Calculated properties

According to r²SCAN, Au2InSr6 (Immm) has a formation enthalpy of -0.5 eV per atom.

According to r²SCAN+rVV10, AgAt2Tl (I4/mcm) has a closest Ag–At contact distance of 2.95 Å and a closest Tl–At contact distance of 3.66 Å.

According to r²SCAN, AgF6LiRb2 (Fm-3m) has an atomic volume of 14 A^3/atom.

At the r²SCAN+rVV10 level, Cl4CsRe (Ama2) shows a bulk modulus B_0 of 18 GPa.

At the r²SCAN+U level, nickel(III) phosphate (NiPO4) (C2) shows an atomic volume of 12 A^3/atom.

At the r²SCAN level, LaAgAu4Ga2 (R-3m) shows a density of states at the Fermi level of 0.32 per eV per atom.

According to r²SCAN+rVV10 shifted to the HSE06 gap, BaCaGeS4 (P2_1/m) has a refractive index n along [010] at λ = 589 nm of 2.28, a refractive index for 589 nm light polarised at an angle of 29° to the a-axis of 2.30 and a n(589 nm) at 11° from c of 2.33.

At the r²SCAN level, GaScY2 (P4/mmm) shows a reflectance at 450 nm of 52 %, a reflectance at 550 nm of 50 %, a reflectance at 633 nm of 49 % and a reflectance at 650 nm of 49 %.

According to r²SCAN, GaGeNaO4 (I-4) has a m_e* in the ab plane of 0.44 m_e and an electron effective mass along c of 0.40 m_e.

According to r²SCAN+rVV10 shifted to the HSE06 gap, Cs2Ag2HfS4 (C222) has a direct optical absorption onset E_onset at 1 μm⁻¹ of 3.77 eV, a calculated blueshift of the absorption onset from the bandgap of 0.61 eV, a direct optical absorption onset E_onset at 10 μm⁻¹ of 4.05 eV, an α_dir(589 nm) of 0.00 per μm and an ideal solar cell efficiency for a 0.5 μm thick absorber with direct absorption only of 0.4 %.

At the r²SCAN level, CrKSSe (R3m) shows a formation enthalpy of -1.2 eV per atom.

At the r²SCAN level, CaCrTeO6 (P-31c) shows a hole effective mass in the ab plane of 8.0 m_e.

At the HSE level, barium orthoborate (Ba3(BO3)2) (C2/m) shows a calculated min. direct gap of 4.61 eV and a calculated band gap with SOC of 4.61 eV.

According to r²SCAN, Ga2In3Sn3 (Immm) has a Fermi-level density of states g(E_F) in the presence of SOC of 0.48 per eV per atom.

According to r²SCAN, Fe2Ni8Si (C2/m) has a closest Fe–Ni contact distance of 2.43 Å, a closest Ni–Si contact distance of 2.43 Å and a minimum Ni–Ni interatomic distance of 2.46 Å.

At the r²SCAN+rVV10 level, C12H11BrO4 (P-1) shows an elastic stiffness C45 of 0.3 GPa, an elastic stiffness C46 of 0.2 GPa and an elastic stiffness C56 of -3.1 GPa.